SrZnF₄ in Cmc2₁ / r²SCAN with spin–orbit coupling / valence spin splitting: 0.00 meV / conduction spin splitting: 0.00 meV